Simulation summary

Ag₅CuSn₂ in Pmm2, neutral Ag vacancy (VAg) (site 1 of 3), 32-atom cell, chemical potentials of the pure elements | DFT (PBEsol) | defect formation energy: 0.42 eV
Hf4Al2CN in P-3m1, neutral N vacancy, 32-atom cell, from the pure elements | DFT (PBE) | defect formation energy: 4.44 eV
B1 ScP, neutral O interstitial defect (Oᵢ), 32-atom host supercell, P-rich regime | SevenNet-l3i5 (machine-learned potential) | defect formation energy: -2.07 eV
GaAlNAs in P3m1, neutral As vacancy (VAs) (next to 3 Al and 1 Ga), 32-atom cell, chemical potentials of the pure elements | PET-MAD-S 1.6 (machine-learned potential) | defect formation energy: 1.54 eV